Simulation summary

Calculations on rhombohedral BaTiO3 (space group R3m) (+1.5% biaxial strain in the (0001) plane) with rigid-ion Morse (force field) (remark: doubtful) yield a strain energy per atom of 6.518 meV per atom and a ⟨σ∥⟩ (tension positive) of 5.294 GPa.